Computed values

Experiment gives B6 Th1 (Pm-3m) a work function of 2.92 eV (Richardson constant 0.3 A/cm2K2).
Q: What does r2SCAN+D4 give for the (311) surface plane of cubic B6 Th1 (space group Pm-3m, no. 221) (6.2 Å thin film)?
A: The WF is 4.30 eV.

Task: estimate the GGA-PBEsol result for an indium dopant on a silicon site (In<sub>Si</sub>) (next to 3 Hf, 2 Si and 4 Zr) in monoclinic Hf1 Si2 Zr1 (space group P2<sub>1</sub>/m, no. 11) (1 in every 16 substituted).
Answer: a 5.275 Å, lattice constant b 3.786 Å, cell length c 6.931 Å, average distance from the dopant site to its 9 nearest neighbors 2.793 Å and per-atom volume change ΔV/V<sub>0</sub> 1.906 %